Computed values

formula	space group	method	result
Ag1 Co2 Ni3 Sn2	#6	PET-OMat-S (machine-learned potential)	volume 13.9 Å³/atom
Al3 As3 Ga1 Sb1	#160	PET-MAD-S 1.6 (machine-learned potential)	longitudinal speed of sound in a polycrystal 5.115 km/s; transverse speed of sound in a polycrystal 2.940 km/s; elastic Debye temperature 334.9 K